{"formula": "CCHCHCHCHC(a) → CCHCHCHCC(a) + H(a) on the Ir(111) facet", "xc": "r²SCAN+rVV10//rev-vdW-DF2", "remark": "not checked against measurements", "reaction energy (each species adsorbed separately) [eV]": 0.55}